Task: estimate the DFT-PBEsol result for SrCu in C2/m, No. 12.
Answer: electronic DOS in a window of about ±0.4 eV centered on the Fermi energy 0.606 states/eV per atom

Task: estimate the r²SCAN+SOC result for a neutral missing Au atom (V_{Au}) (site 1 of 7) in Au14CuGe in Amm2, No. 38 (32-atom cell).
Answer: electronic DOS in a window of about ±0.4 eV centered on the Fermi energy 0.330 states/eV per atom

Q: What does DFT-PBEsol give for a neutral Cr vacancy in TiTaCr4 in F-43m (24-atom cell)?
A: The electronic DOS in a window of about ±0.4 eV centered on the Fermi energy is 0.854 states/eV per atom.

Q: What does DFT-PBEsol give for Tl2CuCl2Br2 in I4/mmm?
A: The electronic DOS in a window of about ±0.4 eV centered on the Fermi energy is 0.377 states/eV per atom.

Q: What does HSE12 give for a neutral H interstitial in Ca2MgCu2 in P-3m1 (30-atom cell)?
A: The electronic DOS in a window of about ±0.4 eV centered on the Fermi energy is 0.504 states/eV per atom.

Task: estimate the r²SCAN+SOC result for Nb5Ru6Pt in C2/m.
Answer: electronic DOS in a window of about ±0.4 eV centered on the Fermi energy 0.679 states/eV per atom

Q: What does r²SCAN+rVV10 give for a neutral Ru-on-Si antisite (Ru_{Si}) in VRu3Si2 in P4/mmm, No. 123 (24-atom cell) (remark: doubtful)?
A: The electronic DOS in a window of about ±0.4 eV centered on the Fermi energy is 0.520 states/eV per atom, the spin polarization around the Fermi energy is 26.79 %, the total spin moment ms of the cell is 2.591 Bohr magnetons and the largest local magnetic moment (spin contribution) is 1.066 Bohr magnetons.

Q: What does r²SCAN+rVV10 give for a neutral Ru-on-Cu antisite (Ru_{Cu}) in RuCo2Cu in I-4m2, No. 119 (36-atom cell)?
A: The electronic DOS in a window of about ±0.4 eV centered on the Fermi energy is 0.679 states/eV per atom, the spin polarization around the Fermi energy is -22.94 %, the total spin moment ms of the cell is 48.57 Bohr magnetons and the largest local magnetic moment (spin contribution) is 2.096 Bohr magnetons.

Task: estimate the DFT-PBEsol result for BaIn4Ga3 in P4/mmm, No. 123.
Answer: electronic DOS in a window of about ±0.4 eV centered on the Fermi energy 0.336 states/eV per atom

Q: What does DFT-PBEsol give for a substitutional Cu impurity at the Ga site (Cu_{Ga}) in Co3GaAl2 in P4/mmm, No. 123 (1 in 4)?
A: The electronic DOS in a window of about ±0.4 eV centered on the Fermi energy is 0.490 states/eV per atom.

Task: estimate the DFT-HSE06 result for CaIr4Zn8 in I4/mmm, No. 139.
Answer: electronic DOS in a window of about ±0.4 eV centered on the Fermi energy 0.274 states/eV per atom, G_VRH 62.18 GPa, E_Hill 160.8 GPa, elastic constant C11 240.6 GPa, elastic constant C12 42.81 GPa and elastic constant C13 81.77 GPa

Q: What does DFT-PBEsol give for a Mo substitutional (Mo_{Cr}) (14-fold site) in A15 chromium (1 in 32)?
A: The electronic DOS in a window of about ±0.4 eV centered on the Fermi energy is 0.825 states/eV per atom.